We ran transition-state theory on r²SCAN+rVV10 (no better than guessing on published processes) on the initial uptake of HfCl4 after the inhibitor acetic acid (100 Pa; a full layer wherever it stays) on TiN(111) bearing a full monolayer of O on the next N sites, one third of them capped with H, vs. amorphous SiO2 at 4.1 OH/nm² (precursor at 10 Pa) (remark: this method missed its lab check on sticking probabilities; first steps on ideal surfaces, not a film's selectivity; one patch of a glass that a learned potential made; the slab has a lower form; this approach missed its lab check on selectivity; uptake on SiO2 may be too low; uptake on oxidised TiN is rough) and found that its log10 of the uptake rate on oxidised TiN over that on SiO2 at 250 °C is 2.9.